[ωB97M-V/C-PCM//B3LYP-D4] aqueous Sn(OH)3-OSn(OH)3 + HF2⁻ reaction (Sn–O cleavage, SnO2 cluster model), 6 added explicit waters, c(etchant) = 1 mol/L, via initial addition of the new group to the metal (remark: this method missed its lab check; includes the metal's uptake of water; the metal may hold too few waters; forms with a further bridge, which can be much lower, were left out): Gibbs free energy of the reactant complex relative to the separated reactants at 25 °C = -138.7 kJ/mol, G_rel of the Sn–F bond-forming, H-transfer transition state TS1 (25 °C, zero at separated reactants) = -90.9 kJ/mol, free energy of intermediate 1 (bond not yet cleaved, new ligand other than water bound to the metal) at 25 °C with respect to the separated reactants = -152.8 kJ/mol, G_rel(TS2) at 25 °C (Sn–F bond making, isolated reactants = 0) = -116.7 kJ/mol, Gibbs energy of the 2nd intermediate with respect to the infinitely separated reactants at 25 °C (bond retained, new group other than water coordinated to the metal) = -188.3 kJ/mol, Gibbs energy ΔG of transition state 3 (hydrogen transfer step) with respect to infinitely separated reactants at 25 °C = -119.7 kJ/mol
[r2SCAN meta-GGA] amorphous gallium-zinc oxide (2:1 Ga:Zn), O atom (bonded to 3 Ga; 3.61 Å from the defect) at interstitial H (charge -1; as a hydroxyl; nearest metals Ga at 2.4 Å, Zn at 2.5 Å, Zn at 2.6 Å, Zn at 2.6 Å and Ga at 2.7 Å) (remark: such values missed their lab check; a learned potential made the glass; metals trap two of the electrons; includes a lasting rearrangement of the glass): ¹⁷O QCC (C_Q) = 6.14 MHz, EFG tensor asymmetry = 0.37